formula; symmetry; system; theory; result; expt.
Rb3CuSe2; R-3c; -; r2SCAN+rVV10; "electric field gradient V_zz at the Cu site -9.54 10²¹ V/m²; Cu quadrupolar asymmetry parameter η_Q 0.00; ⁶³Cu nuclear quadrupole resonance frequency 25.37 MHz; C_Q(⁶³Cu) 50.74 MHz"; -
BaLaAgCl6; #143; -; r2SCAN+rVV10; "minimum optical vibrational frequency -2 cm-1; highest vibrational frequency 236 cm-1"; -
1T-tantalum ditelluride; #164; -; r2SCAN+rVV10; "mass per unit volume 8.83 g/cm³; energy of cohesion 4.84 eV atom⁻¹; density of states at the Fermi energy 0.588 per eV per atom"; TaTe2 (monoclinic, C2/m): density = 9.4 g/cm³ (298 K)
tetraphosphorus heptoxide; #1; -; r2SCAN, on the structure from HSE06; optical relative permittivity at the r²SCAN level 2.54; -
Th2PbSb; R-3m; -; linear response in PBEsol; λ_ep 0.26; -
CuTlInGa3; #129; -; r²SCAN; net magnetization 0.0 μB/atom; -
NbVO5; #75; -; r²SCAN; "mass per unit volume 4.00 g/cm³; energy relative to the most stable decomposition products 21 meV per atom; energy of cohesion 6.31 eV atom⁻¹"; -
Pt4Be3; #123; -; phonons alone in PBEsol, at 300 K; electron mean free path λ (300 K) 30.5 nm; -
RbYTe2; P63/mmc; -; a calculation of effective masses (r2SCAN on HSE06's structure, without spin-orbit coupling); "hole effective mass in the lightest direction 0.44 m₀; maximum eigenvalue of the hole effective-mass tensor 37.45 m₀; DOS effective mass m_d* for holes 2.01 m₀; energy separation to the next band at the valence band maximum 0.00 eV; smallest energy separation to the next band among states near the valence band maximum 0.00 eV"; -
NaLi2GaF6; #146; -; r²SCAN; net magnetization 0.0 μB/atom; -
KLuO2; #166; -; r²SCAN; static k value 13; -
Li2ZnMo2N4; R-3m; temperature: 300; r²SCAN; κ_L along c at 300 K (r2SCAN-BTE) 3.23 W/m·K; -
CaAuIn2; #63; -; r2SCAN+rVV10; "hyperbolic bandwidth 0.00 eV; chroma in the L*a*b* color space 5; CIE 1976 lightness (L*) 80; CIE a* 1; yellowness (b*) -5; smallest principal plasma frequency ħω_p 4.14 eV"; -
Li4IrPt3; #187; -; GGA-PBEsol; "lowest principal resistivity ρ_min at 300 K (phonon scattering only) 4.05 uOhm cm; maximum-to-minimum directional resistivity ratio 34.54; resistivity of a square wire of width 8 nm at 300 K 8.1 uOhm cm"; -
Cs2Sn2O3; R-3m; -; LDA; formation energy from the elements -1.6 eV atom⁻¹; -
LiTaOF4; P4/n; -; r²SCAN; formation energy from the elements -3.4 eV atom⁻¹; -